First-principles data

Task: estimate the ωB97M-V//r²SCAN+rVV10 result for the reaction Ru(chd)(CO)3 → Ru(chd)(CO)2* + CO (Ru(chd)(CO)3 = tricarbonyl(1,3-cyclohexadiene)ruthenium) on AlN(0001) with a mixed 3:1 NH2:NH3 termination, one group on every top Al atom (1.00 nm² cell) (remark: not checked against measurements; the polar slab has an unscreened field).
Answer: reaction energy with the products still adsorbed, referenced to the separated reactants 1.32 eV, ΔE_r for non-interacting reactants going to non-interacting products 1.53 eV and product desorption energy 0.21 eV

Q: What does optB88-vdW//rev-vdW-DF2 give for the reaction N2* → 2 N* on Si-terminated hexagonal MoSi2(10-11) (remark: not checked against measurements; the surface itself rearranges)?
A: The ΔE_rxn (species adsorbed separately) is -0.99 eV.

Q: What does r²SCAN+rVV10 give for the reaction MoO2Br2 → MoO2Br* + Br* at a full inhibitor layer of acetylacetone (enol) (bound by Hacac + OH* → C5H7O2* + H2O; 3.6 per nm²), less one molecule per cell, on amorphous Al2O3 surface with an OH density of 7.2 nm⁻² (1.11 nm² cell) (remark: not checked against measurements; a product has no bond to the surface, and might desorb; one patch of a glass that a learned potential made; the slab has a lower form)?
A: The reaction energy with the products still adsorbed, referenced to the separated reactants is -1.18 eV.

Q: What does r²SCAN+rVV10//rev-vdW-DF2 give for the CHCHCHCHC* → CHCCHCHC* + H* step on the Al-terminated γ-TiAl(110) slab (remark: not checked against measurements; the slab's lower magnetic state isn't used)?
A: The ΔE_rxn (species adsorbed separately) is -0.23 eV.